Calculated properties

crystal	system	method	remark	fracture-surface segregation energy of an antisite atom in RuAl, from a bulk substitutional site to the RuAl fracture surface, negative if bound [eV]
substitutional Al on Ru sites at the RuAl(110)/TaN(0001) interface (WC-type TaN, Ta-terminated)	antisite areal density 1/1.51 nm⁻², 6:10 coincidence-site supercell, twisted by 24.7°, with 1.6% and -0.5% strain on TaN	r2SCAN	not checked against measurements; an idealized interface, with no sites tried inside the TaN; the host has moments that may be an artifact; the conductor would break within itself first	-1.04